formula; system; functional; remark; log₁₀ of uptake rate on oxidized Mo over SiO2 (lower limit, 150 °C); upper bound of the log10 uptake-rate ratio of oxidised Mo to SiO2 at 150 °C
amorphous MoO3 with 4.1 OH per nm² (a model of molybdenum's native oxide) versus amorphous SiO2 with 4.1 OH per nm²; initial uptake of dichlorobis(cyclopentadienyl)hafnium with no inhibitor, precursor at 10 Pa; transition-state theory on optB88-vdW//r2SCAN+rVV10 (no better than guessing on published processes); "r2SCAN+rVV10 missed its lab check on sticking probabilities; first steps on ideal surfaces, not a film's selectivity; one patch of a glass that a learned potential made; the limits are for a further step that takes 1 s or no time; the reference surface relaxed to a lower form; the slab has a lower form; this approach missed its lab check on selectivity; uptake on SiO2 may be too low; uptake on oxidised Mo is rough"; 0.0; 1.1